DFT results

Q: What does DFT (r2SCAN) give for AgInP2O7 (P21/c)?
A: The net moment is 0.0 μB per atom.

Task: estimate the DFT (r2SCAN) result for RuOsIr2 (R3m).
Answer: net moment 0.0 μB per atom